MgAu₃B (Amm2, no. 38) by r²SCAN → average volume per atom 16.6 Å³/atom
Cs3RbSe2 (P-4m2) by PET-MAD-S 1.6 (machine-learned potential) (remark: without LO-TO splitting) → maximum zone-center phonon frequency (no LO-TO splitting) 103 cm^-1
BaGaAlSe₄ (P4/nbm, no. 125) by GGA-PBEsol → ε(0) 9.6
Hf₃C₂P (P3̄m1, no. 164) by HSE → frequency of the lowest Γ-point optical mode (negative values denote imaginary frequencies) 102.9 cm^-1
NaIrTe₂ (P3̄m1, no. 164) by GGA-PBEsol → frequency of the lowest Γ-point optical mode (negative values denote imaginary frequencies) 111.5 cm^-1
Y₂CoPtB (P4/mmm, no. 123), +1.5% biaxial strain in the (110) plane by GGA-PBEsol → density of states N(E) averaged over approximately EF ± 0.2 eV 0.655 states/eV per atom, energy difference ΔE with respect to the unstrained lattice 5.226 meV/atom, half-trace of the in-plane stress tensor (compression negative) 3.057 GPa
LiFe₂Si (Fm3̄m, no. 225) by PBEsol+DMFT → largest long-lived d-shell local moment in the paramagnetic state 0.945 μ_B, maximum short-time (τ = 0) d-shell moment 1.883 μ_B, mass enhancement m*/m 2.181
LuY2N3 (Imm2) by SevenNet-0+D3(BJ) (machine-learned potential) → bulk modulus 125 GPa
SrMg₂P₂O₈ (R3̄, no. 148), on the lattice of BaMg2P2O8 by r2SCAN+D4 → frequency of the lowest Γ-point optical mode (negative values denote imaginary frequencies) 47.96 cm^-1, mean high-frequency relative permittivity 2.658, mean long-wavelength refractive index 1.630, refractive index difference ne − no 0.000
Pd₂CuSn (P4/mmm, no. 123) by LDA → density of states N(E) averaged over approximately EF ± 0.2 eV 0.359 states/eV per atom, mean Fermi velocity ⟨vF⟩ 7.286 10⁵ m/s
NaAlSbH (P6₃mc, no. 186) by r²SCAN (remark: without LO-TO splitting) → maximum zone-center phonon frequency (no LO-TO splitting) 1680 cm^-1
Nb5Ru3 (P4/mmm) by r2SCAN+SOC → density of states N(E) averaged over approximately EF ± 0.2 eV 1.094 states/eV per atom
In₃Al₂P₂Sb₃ (R3m, no. 160) by PET-OMat-S (machine-learned potential) → frequency of the lowest Γ-point optical mode (negative values denote imaginary frequencies) 25.28 cm^-1
Cd₄ZnSeTe₄ (I4̄m2, no. 119), -2.25% biaxial strain in the (001) plane by HSE → frequency of the lowest Γ-point optical mode (negative values denote imaginary frequencies) 30.18 cm^-1
CaY₂S₃O (Cm, no. 8) by r²SCAN → ΔEf -2.72 eV/atom
W₂Nb₂Ge₃Si₅ (P4mm, no. 99) by optB88-vdW → ΔEf -0.08 eV/atom